First-principles data

Formula; Space group; System; Theory; Remark; Substitution energy [eV]
Bi₄Sb₂Se₄Te₅; P1, #1; Pb_Sb (next to 4 Se and 2 Te), 1 in every 4 substituted; LDA; doubtful: it includes the strain energy of another functional's geometry; -0.27
CdZn₂Te₃; Cc, #9; Tl_Cd, 1 in every 6 substituted; PBEsol; doubtful; 1.21
ordered Mg₀.₅Zn₀.₅Se₀.₅Te₀.₅; R3m, #160; P_Se, 1 in every 16 substituted; HSE06; doubtful: it includes the strain energy of another functional's geometry; 2.96
CaRuO₄; I4₁/amd, #141; Mg_Ca, 1 in every 6 substituted; r2SCAN; -; 2.35
ScPd₅Te; P4/mmm, #123; Br_Te, 1 in every 4 substituted; r²SCAN+rVV10+SOC; doubtful: it includes the strain energy of another functional's geometry; 1.10
WAl₄; Cm, #8; Sb_W (11-fold site), 1 in every 6 substituted; LDA; doubtful: it includes the strain energy of another functional's geometry; 2.48
Sr₂PbSnO₆; P2₁/c, #14; Sb_Pb, 1 in every 4 substituted; r2SCAN; doubtful; -1.94
beta-Ta₂N; -; Sb_Ta, 1 in every 18 substituted; r²SCAN+SOC; doubtful: it includes the strain energy of another functional's geometry; 4.49
YScCS; R3m; Pb substituting for Y, 1 in 13; HSE06; doubtful: it includes the strain energy of another functional's geometry; 4.75
TiNi₅Si; P4/mmm, #123; Ag_Ni (12-fold site), 1 in every 20 substituted; HSE06; -; 1.97
Sr2CoO2Br2; I4/mmm; Cl substituting for O, 1 in 10; rVV10; -; 2.23
Pt₂PdAl; P4/mbm, #127; Ga_Al, 1 in every 8 substituted; MS-PBEl; doubtful: it includes the strain energy of another functional's geometry; 0.94
La8CoCu2; C2/m; Ni substituting for Cu, 1 in 6; MACE-MPA-0 (machine-learned potential); -; -0.42
ordered NbGa₁.₅Al₁.₅; P4̄m2, #115; W_Nb, 1 in every 8 substituted; BEEF-vdW; doubtful; 1.43
TaPd₂; Immm, #71; Pb_Pd, 1 in every 18 substituted; BEEF-vdW; doubtful: it includes the strain energy of another functional's geometry; 1.80
Sc₄IrCo₂; R3̄m, #166; Zn_Co, 1 in every 8 substituted; HSE06; -; -1.01